At the PET-MAD-S 1.6+D3(BJ) (machine-learned potential) level, a B1 silver(I) chloride(001) slab (film thickness 11.2 Å) shows a surface energy of 0.35 J m⁻².
According to GGA-PBEsol, Cd4MgSe2Te4Zn (space group P3m1, trigonal) has a m_e* of 0.07 m0.
At the PBE+rVV10L level, a MoNiSi(110) slab (space group F-43m, cubic) (film thickness 9.9 Å) shows a WF of 4.85 eV.
According to GGA-PBEsol, an AsLiRh2(110) slab (space group Fm-3m, cubic) (film thickness 4.1 Å) has a surface energy of 1.29 J m⁻².
At the GGA-PBE level, a CN2Ti3(10-10) slab (space group P-3m1, trigonal) (film thickness 10.5 Å) shows a density of states N(E) averaged over approximately E_F ± 0.2 eV of 0.404 states/eV per atom.
According to GGA-PBEsol, GaInTe2 (space group I4/mcm, tetragonal) has an E_f of -0.27 eV/atom.
According to r²SCAN, a two-dimensional crystal of nickel gallium sulfide (NiGa2S4) has a largest on-site spin moment of 1.395 μB.
According to PBE0@PBE, CaGaGeH (space group P3m1, trigonal) has a calculated minimum direct energy gap of 2.237 eV.
According to PET-MAD-S 1.6 (machine-learned potential), Si2TiZr (space group P2_1/m, monoclinic) (remark: without LO-TO splitting) has an ω_max(Γ) of 420 cm^-1.
According to PBE+D3(BJ), niobium diselenide (NbSe2) (space group P6_3/mmc, hexagonal) has a density of states N(E) averaged over approximately E_F ± 0.4 eV of 0.591 states/eV per atom.
At the GGA-PBEsol level, Y3InO6 (space group Pc) shows an ε(0) of 19.4.
At the HSE06@PBE level, a neutral tellurium-on-selenium antisite defect in Al2SeTe (space group R3m, rhombohedral) (28-atom supercell) shows a calculated largest energy gap near the Fermi level of 1.307 eV and a calculated gap between the highest occupied and lowest unoccupied levels of 1.307 eV.
At the HSE06@PBE level, Cl2CsO6Rb (space group R3m, rhombohedral) shows a calculated largest energy gap near the Fermi level of 6.972 eV and a calculated gap between the highest occupied and lowest unoccupied levels of 6.972 eV.
According to rVV10, a two-dimensional crystal of CuO2Sn (space group P4mm, tetragonal) (2 layers thick) (remark: doubtful) has a cleavage energy E_cl of 0.43 J m⁻².
According to CHGNet 0.3.0 (machine-learned potential), a L21 AlMnNi2(110) slab (film thickness 4.0 Å) has a surface energy of 1.22 J m⁻².
At the LDA level, AsBr3Sr3 (space group Pm-3m, cubic) shows a m_e* of 0.35 m0.
At the GGA-PBEsol level, aluminum replacing silicon (site 4 of 9) in C2GeSi9 (space group Cm, monoclinic) (1 of 18 replaced) (remark: doubtful: it relaxed to a cell whose proportions differ from the given one's by over 8%) shows a density of states N(E) averaged over approximately E_F ± 0.4 eV of 0.171 states/eV per atom.
According to GGA-PBEsol, HfC (space group I4/mmm) has an average volume per atom of 12.2 Å3/atom.
At the optB88-vdW level, a neutral interstitial lithium atom in K6MgO4 (space group P6_3mc, hexagonal) (44-atom supercell) shows a calculated largest energy gap near the Fermi level of 1.728 eV and a calculated gap between the highest occupied and lowest unoccupied levels of 0.000 eV.
According to GGA-PBE, a two-dimensional crystal of GaIn2Se3 (remark: doubtful) has a VBM depth below vacuum of 5.84 eV.
At the PBE0@PBE level, the (10-10) surface of CsMgCl3 (space group P63/mmc) (12.5 Å film) shows an EA of 0.48 eV.
According to PBE+D3(BJ), a neutral indium vacancy defect (site 1 of 4) in In4SSe2Te (space group P3m1, trigonal) (32-atom supercell) has an average outward displacement of the defect's nearest neighbors of 0.120 Å and a largest displacement of a host atom of 0.851 Å.
At the r²SCAN level, Hf substituting for Ti in B11 TiAg (space group P4/nmm) (25% Hf) shows a density of states N(E) averaged over approximately E_F ± 0.4 eV of 0.457 states/eV per atom.
At the r²SCAN0 level, neutral interstitial germanium in Br6CsGe2Rb (space group Pm, monoclinic) (30-atom supercell) shows a calculated largest energy gap near the Fermi level of 3.239 eV and a calculated gap between the highest occupied and lowest unoccupied levels of 3.239 eV.
According to r²SCAN, HfSe4Ti (space group P-3m1, trigonal) has a density of states N(E) averaged over approximately E_F ± 0.4 eV of 0.169 states/eV per atom.
According to LDA, IrNiSi4 (space group R-3m, rhombohedral) has a calculated E_g of 0.00 eV.
At the LDA level, an AgSe2Y(11-20) slab (space group P3m1, trigonal) (film thickness 4.1 Å) shows a surface energy of 0.55 J m⁻².
At the MACE-MPA-0 (machine-learned potential) level, N2NbTi (space group P-6m2, hexagonal) shows a Voigt–Reuss–Hill shear modulus of 176.2 GPa, a modulus of elasticity (Hill average) of 439.4 GPa, a C11 of 561.0 GPa, a C12 of 160.3 GPa, a C13 of 162.4 GPa and a C33 of 512.2 GPa.
According to GGA-PBE, ZrN (space group P63/mmc) has a density of states N(E) averaged over approximately E_F ± 0.2 eV of 0.362 states/eV per atom.
According to r²SCAN+D4, iodine replacing tellurium in Hg2STe (space group R3m, rhombohedral) (1 of 7 replaced) has a density of states N(E) averaged over approximately E_F ± 0.4 eV of 0.087 states/eV per atom.
According to GGA-PBE, the (100) surface of TiMoN (space group I-4m2) (6.4 Å film) has an average nearest-neighbour interatomic distance of 2.041 Å, a z_max − z_min of the slab's atomic positions of 4.649 Å and a shortest interatomic distance of 1.982 Å.
According to LDA, Ga substituting for Si (site 3 of 3) in Sn2Ge3Si3 (space group P3m1) (1 in 12) has a ΔE_sub of -0.20 eV.